DFT results

zinc tin arsenide [I4̄2d], keeping the ZnGeAs₂ lattice by PET-OMat-S (machine-learned potential) => Voigt–Reuss–Hill shear modulus 27.79 GPa, polycrystalline Young's modulus (Hill) 75.36 GPa, elastic constant C11 109.4 GPa, elastic constant C12 74.98 GPa, elastic constant C13 76.72 GPa, elastic constant C33 106.9 GPa [expt.: unstrained ZnSnAs2 (I-42d): Young's modulus 97.7 GPa]
K₃Sb₂Cl₉ [P321], under biaxial strain of +3% in the (0001) plane by MACE-MPA-0 (machine-learned potential) => volume per atom 35.6 Å³ per atom
CdHgSe2 [R3m] by PET-MAD-S 1.6 (machine-learned potential) => volume per atom 29.3 Å³ per atom
beta-tridymite silica, uniaxial strain ∥ [11̄00]: -3% by non-SCC DFTB (tight binding) => ΔE vs. the undeformed cell 7.059 meV/atom, uniaxial stress (tension positive) -4.558 GPa